elementary step Ta((CH$_{3}$)$_{3}$CN)(NH)* → Ta(NH)* + (CH$_{3}$)$_{3}$CN* over ε-TaN(10$\bar{1}$1) with N termination / optB88-vdW//rev-vdW-DF2 (remark: this method puts whole depositions too far uphill) / reaction energy (each species adsorbed separately) -0.10 eV